W₂ReC₃ (112̄0) (P6̄m2); r2SCAN; WF 4.9 eV
Ho₂TcH₆ (Fm3̄m); a learned potential, on a structure that the potential relaxed and DFT didn't; volume of the MLFF-optimized structure without DFT optimization 9.60 Å³/atom; E_f (MLIP energy and geometry, not DFT-relaxed) -0.568 eV/atom; energy relative to competing phases from a machine-learning potential, on a geometry optimized with the potential but not with DFT 19 meV per atom
Be2B2O5 (C2); r2SCAN; compression modulus 199 GPa
Ti₃Ru₃SiP₂ (P6̄2m); r2SCAN+rVV10; shear elastic modulus 113 GPa; modulus of elasticity in tension 292 GPa
Rb₃Ba₄AgHf₂Zr₂Nb₄O₂₄ (Cmm2); r2SCAN; formation energy per atom -3.1 eV/atom
K₆Mg₃H₄F₈ (I4̄m2), carriers: holes; HSE06 with spin-orbit coupling where it matters, at 300 K; m*_DOS,h (HSE06) 1.51 m_0
VIrGe (F4̄3m), temperature: 300, grain: 20; Boltzmann equation in r2SCAN+rVV10; direction-averaged lattice contribution to the thermal conductivity at 300 K from Boltzmann transport theory at the r2SCAN level 35.23 W/m-K; lowest directional κL at 300 K (r2SCAN, phonon BTE) 35.23 W/m-K; κph anisotropy ratio (max/min, 300 K, r2SCAN-BTE) 1.00; mean phonon Γ/ω at 300 K (r2SCAN BTE) 0.32 %; ratio of coherence conductivity κc to total lattice thermal conductivity κL at 300 K (BTE with the r2SCAN functional) 0.66 %; mean phonon thermal conductivity κph at 300 K and 20 nm grain size calculated using r2SCAN with van der Waals corrections 7.22 W/m-K
CaCu₃O₄ (Pm3̄n); r2SCAN+U; largest atomic magnetic moment 0.59 μB; saturation magnetization 0.00 T; lowest energy among non-FM spin configurations, referenced to FM -74 meV per magnetic atom
PbMg4GeV2O12 (I-42d); r2SCAN; compression modulus 123 GPa
TlPbF₃ (Pm3̄m); HSE06; calculated band gap Eg 2.3 eV
GaSnVO5 (P-1), temperature: 300; Boltzmann equation in the hybrid HSE06; mode-averaged phonon linewidth normalized by frequency at 300 K with the HSE06 hybrid functional 0.9 %; coherence fraction κC/κL at 300 K (HSE06, BTE) 1.35 %
La₂Zn₁₇ (R3̄m); r2SCAN; electrical resistivity of a square nanowire 8 nm wide at 300 K (r2SCAN) 44.0 μΩ·cm
ScAsS₃ (Cmc2₁); DD-r2SCANH with spin-orbit coupling; calculated band gap Eg 1.7 eV
Ta₃O₇F (Cmmm); r2SCAN; shear elastic modulus 128 GPa; modulus of elasticity in tension 330 GPa
ordered Ga₀.₅Al₀.₅I₂ (P2₁2₁2₁); r2SCAN; formation energy per atom -0.6 eV/atom
MgRuB4 (Pbam); r2SCAN+rVV10; density 5.01 g cm⁻³; formation energy ΔEcp relative to the most competing phases 42 meV per atom; cohesive energy Ec 5.84 eV/atom; density of states at the Fermi energy 0.29 per eV per atom